| compound | space group | system | functional | computed smallest direct gap [eV] | experiment |
|---|---|---|---|---|---|
| Ge3Si3N8 | Imm2 | -1.5% strain applied along the [100] axis | HSE06@PBE | 3.356 | - |
| scandium copper aluminum oxide (ScCu2AlO4) | P2/m | - | GW (G0W0@PBE) | 3.129 | - |
| cubic perovskite CsZnF3 | - | - | SCAN | 5.217 | - |
| mercury zinc bromide (HgZnBr4) | - | two-dimensional crystal | DFT-PBE | 2.114 | - |
| B3PSb2 | P3m1 | +2% (0001) biaxial strain, out-of-plane dimension fixed | DFT (LDA) | 0.818 | - |
| wurtzite AlN | P63mc | - | DFT-PBE | 4.193 | band gap = 6.2 eV (wurtzite, 300 K, direct) |
| 15R-SiC | - | - | GFN1-xTB (tight binding) | 3.115 | SiC (3C, F-43m): smallest direct gap = 6.0 eV (298 K) |
| Mo2SeS3 | P3m1 | +1.6% (0001) biaxial strain, out-of-plane dimension fixed | HSE06@PBE | 1.540 | - |
| SrMg2N2 | P4mm | -1.5% uniaxial strain along [100] | B3LYP | 2.897 | - |
| hexagonal La2O3 | - | biaxially strained by -2% in the (0001) plane | DFT-PBE | 3.966 | La2O3 (C-form, Ia-3): optical gap = 5.6 eV (film, onset of strong absorption, UV absorption edge) |
| MgZnAl4Se8 | F-43m | - | DFT-PBEsol | 1.673 | - |
| barium oxide (BaO2) | Pnma | - | HSE06@PBE | 5.279 | - |
| SnSb2Te4 | - | two-dimensional crystal | DFT-PBEsol | 0.746 | - |
| Ge2STe | Cm | -2.25% biaxial strain in the (100) plane | revPBE | 0.362 | - |
| WMoO4 | P-6m2 | -1% biaxial strain in the (0001) plane | HSEsol | 2.148 | - |
| MgZnSn2O6 | Cm | - | HSE06@PBE | 3.411 | - |